Calculated properties

crystal & symmetry & system & functional & remark & result \\
\hline
orthorhombic LuHBr$_2$ & No. 71 & - & r2SCAN+rVV10 & - & net magnetization 0.0 Bohr magnetons per atom \\
triclinic NaCrF$_3$ & No. 2 & - & GGA-PBE & - & maximum local moment m$_{max}$ 3.03 μB; saturation magnetization 0.68 T; min(E$_{non}$-FM) − E$_{FM}$ 2 meV per magnetic atom \\
orthorhombic ordered AgTe$_{0.5}$S$_{1.5}$ & No. 36 & - & r2SCAN+rVV10 & - & density 5.24 g/cc; signed distance to the hull of all other phases (positive above) 11 meV per atom; cohesive energy E$_c$ 3.09 eV/atom \\
triclinic La$_4$CuFe$_2$O$_{12}$ & No. 2 & - & r2SCAN+U & - & cell volume per atom 12 Å3/atom \\
rhombohedral Lu$_2$Ni$_5$Zn$_{12}$ & No. 166 & - & r²SCAN & - & density 8.85 g/cc; signed distance to the hull of all other phases (positive above) 15 meV per atom; cohesive energy E$_c$ 2.90 eV/atom; DOS(E$_F$) 0.48 per eV per atom \\
orthorhombic Sr$_2$FeCuP$_2$F$_2$ & No. 49 & - & r²SCAN & - & theoretical energy band gap 0.2 eV \\
orthorhombic ZrZnAl & No. 74 & - & r²SCAN & the magnetic order is undecided & net magnetization 0.0 Bohr magnetons per atom \\
monoclinic BiWSe$_3$ & No. 4 & - & GGA-PBE & - & cell volume per atom 28 Å3/atom \\
triclinic Ca$_2$MnSbO$_6$ & No. 2 & - & r²SCAN & - & net magnetization 0.0 Bohr magnetons per atom \\
tetragonal ZnHfF$_6$ & No. 84 & - & HSE & - & theoretical energy band gap 8.6 eV \\
rhombohedral MgAuIn & No. 166 & - & r²SCAN & - & formation energy from the elements -0.4 eV/atom \\
orthorhombic Ta$_7$Ni$_6$Os$_3$B$_2$ & No. 38 & - & GGA-PBE & - & density 15.07 g/cc; signed distance to the hull of all other phases (positive above) 24 meV per atom; cohesive energy E$_c$ 7.26 eV/atom; DOS(E$_F$) 0.58 per eV per atom \\
hexagonal KLiTe & No. 194 & - & GGA-PBE & - & theoretical energy band gap 2.3 eV \\
monoclinic LiAlV$_4$O$_6$ & No. 12 & transition: Néel & r2SCAN+U fit to orders & - & Weiss constant from a fit to ordered spin states -1878 K; magnon band width W$_{mag}$ (fit to spin configurations) 240 meV; spin-wave speed c from a spin model fitted to the energies of magnetic orderings 71.6 km/s \\
cubic BaCr$_2$O$_4$ & No. 227 & - & r2SCAN+U & - & maximum local moment m$_{max}$ 2.54 μB; saturation magnetization 0.75 T; min(E$_{non}$-FM) − E$_{FM}$ 11 meV per magnetic atom \\
perovskite KCuF$_3$ & No. 140 & - & HSE06+D3 & - & theoretical lowest direct bandgap 4.51 eV; density 3.99 g/cc \\